Computed values

At the r²SCAN+rVV10 level, Cl at an interstitial site in cristobalite-like GeSe2 (space group I-42d) (remark: this charge state isn't settled) shows a distance from the Cl atom to its nearest neighbour, Ge (charge -3) of 2.34 Å.